Simulation summary

CoIn3Ni4 (space group P4/mmm) | GGA-PBEsol | formation enthalpy: 0.0 eV per atom
PtAgF6 (space group #148), started as R-3 | SevenNet-l3i5 (machine-learned potential) | formation enthalpy: -1.3 eV per atom